Simulation summary

Within GW (G₀W₀@PBEsol), neutral antisite silicon on the germanium sublattice (site 2 of 2) in ZrGe2Si3N8 (Cc) (28 atoms per supercell) is found to have a calculated largest eigenvalue gap in the neighborhood of the Fermi level of 4.543 eV and a calculated HOMO-LUMO energy gap ΔE_HL of 4.543 eV.
Within mBEEF, the (110) face of Sc4AgZn (P4/mmm) (4.6-Å-thick slab) is found to have a calculated band gap E_g of 0.00 eV.
Within MS-B86bl, neutral antisite aluminum on the scandium sublattice in Sc2Ga2Al (P4/mbm) (30 atoms per supercell) is found to have a DOS near E_F (about ±0.4 eV) of 0.464 states/eV per atom.
The (100) face of Fr2MgF4 (I4/mmm) (6.3-Å-thick slab) was studied in HSE06, where its average nearest-neighbor distance equals 2.293 Å, its distance between the top and bottom atomic planes of the slab equals 4.325 Å and its smallest interatomic separation equals 1.931 Å.
Within HSE06, the neutral selenium vacancy in AgCuHgGeSe4 (I-4) (32-atom host supercell, chemical potentials taken from the elemental phases) (remark: doubtful: it includes the strain energy of another functional's geometry) is found to have a ΔE_f of 1.58 eV.
Within PBEsol, Pb3Hg3SeTe5 (Cm) is found to have an average electron effective mass of 0.25 m₀.
Within PET-MAD-S 1.6 (machine-learned potential), ZnGePAs (Cc) is found to have a bulk elastic modulus of 70 GPa.
The (001) face of FePt2 (I4/mmm) (5.7-Å-thick slab) was studied in LDA+SOC (remark: doubtful: it includes the strain energy of another functional's geometry), where its specific surface energy equals 2.06 J m-2.
Within HSE06, the (100) face of LaRuPdSi2 (I-4m2) (12.3-Å-thick slab) is found to have a WF of 4.10 eV.
Within PET-MAD-S 1.6 (machine-learned potential), the (110) face of Zr2RuZn (P4/mmm) (11.5-Å-thick slab) is found to have a specific surface energy of 1.72 J m-2.
Within PBEsol+DMFT, a neutral Bi vacancy in Ti4SnBiN2 (P-6m2) (32-atom cell) is found to have a largest long-lived d-shell local moment in the paramagnetic state of 0.166 μ_B and a largest unscreened (instantaneous) d-shell local moment of 1.578 μ_B.
Within BLYP, AgBiF4 (I41md) (remark: doubtful) is found to have a hole effective mass m_h* harmonically averaged over directions of 3.531 m₀.
The (110) face of Pd2P (Cmc21) (7.9-Å-thick slab) was studied in r2SCAN, where its DOS near E_F (about ±0.2 eV) equals 0.487 states/eV per atom.
A 2D slab of PbGe2Br6 (C2/m) (1-layer) was studied in r2SCAN, where its electron affinity χ equals 4.09 eV.
Ni2GaSi (P4/mmm) was studied in PBEsol, where its DOS near E_F (about ±0.2 eV) equals 0.242 states/eV per atom, its average Fermi velocity equals 7.751 10⁵ m/s, its G_Hill equals 50.40 GPa, its Hill Young's modulus E_H equals 138.1 GPa, its elastic tensor component C11 equals 225.6 GPa and its elastic tensor component C12 equals 165.7 GPa.
The (100) face of In3Ga2Sb5 (I-4m2) (6.7-Å-thick slab) was studied in HSE06, where its calculated band gap E_g equals 0.51 eV.
The (100) face of Hf2Ga2Al (Fdd2) (9.3-Å-thick slab) was studied in r2SCAN, where its calculated band gap E_g equals 0.00 eV.
Within r2SCAN, the (110) surface of ZrPbO4 (I41/a) (5.5 Å film) is found to have a specific surface energy of 1.38 J m-2.
Within HSE06, vanadium-site lead in tetragonal spinel MnV2O4 (I41/amd) (1 in every 8 substituted) (remark: not the ground state) is found to have a DOS near E_F (about ±0.4 eV) of 0.045 states/eV per atom, a DOS spin polarization near E_F of 99.37 %, a total magnetic moment per cell of 33 μ_B and a maximum site-projected spin moment of 4.264 μ_B.
Within r2SCAN, the (100) face of Y2Cu2Ga (Cmmm) (8.1-Å-thick slab) is found to have an average nearest-neighbor distance of 2.628 Å, a distance between the top and bottom atomic planes of the slab of 5.995 Å and a smallest interatomic separation of 2.452 Å.
Within DD-r2SCANH, cobalt-site antimony in CuCoSnS4 (Imma) (1 in every 4 substituted) (remark: doubtful: the moment doesn't fit the electron count, so bands are partly filled on this k-mesh) is found to have a calculated HOMO-LUMO energy gap ΔE_HL of 0.000 eV, a total magnetic moment per cell of 1.5 μ_B and a maximum site-projected spin moment of 0.962 μ_B.
A neutral Y-on-In antisite in Y2InSn2 (P4/mbm) (30-atom cell, from the pure elements) was studied in HSE06 (remark: doubtful: it includes the strain energy of another functional's geometry), where its ΔE_f equals -1.24 eV.
A neutral S vacancy (site 1 of 4) in W3VS4Se4 (P3m1) (36-atom cell, from the pure elements) was studied in HSE06+D3(BJ) (remark: doubtful: it includes the strain energy of another functional's geometry), where its ΔE_f equals 4.24 eV.
Within PBEsol, BaCu2Ga5 (Immm) is found to have a lowest q = 0 optical phonon frequency ν_opt (minus sign if imaginary) of 64.46 cm-1.
Within HSE06, the (110) face of Au8Ag3Ga2 (Cmmm) (13.9-Å-thick slab) is found to have a WF of 4.54 eV.
Magnesium-site copper in MgCd3S4 (P3m1) (1 in every 4 substituted) was studied in mBEEF (remark: doubtful: it includes the strain energy of another functional's geometry), where its substitutional energy equals 3.65 eV.
A neutral interstitial helium atom in Ba8Bi5Se (I-4) (28 atoms per supercell) was studied in HSE06, where its DOS near E_F (about ±0.4 eV) equals 0.558 states/eV per atom.
Within HSE06, the (010) face of MgCdHgS3 (Imm2) (6.2-Å-thick slab) is found to have an average nearest-neighbor distance of 2.454 Å, a distance between the top and bottom atomic planes of the slab of 4.473 Å and a smallest interatomic separation of 2.373 Å.
The (110) face of Ta2NbRu (Fm-3m) (9.0-Å-thick slab) was studied in HSE06, where its WF equals 4.59 eV.
Within LDA, neutral antisite arsenic on the aluminum sublattice (next to 2 As and 2 Sb) in InAl4As3Sb2 (Cm) (30-atom host supercell, chemical potentials taken from the elemental phases) (remark: doubtful: it includes the strain energy of another functional's geometry) is found to have a ΔE_f of 1.64 eV.
Within HSE06, tellurium-site arsenic (site 1 of 3) in MgTe (R3m) (1 in every 21 substituted) is found to have a length of lattice vector a of 4.579 Å, a length of lattice vector c of 33.24 Å, an average of the 4 shortest interatomic distances from the doping site of 2.695 Å and a lattice volume change on a per-atom basis of -0.687 %.
The (11-20) face of HfZr2SiC4 (P3m1) (8.6-Å-thick slab) was studied in HSE06, where its ionization potential equals 3.62 eV.